First-principles data

With r2SCAN+D3(BJ), we obtain for BiRhCl6 (bismuth rhodium chloride) (#5) (remark: doubtful) a reciprocal of the direction-averaged inverse hole effective mass of 2.659 m0.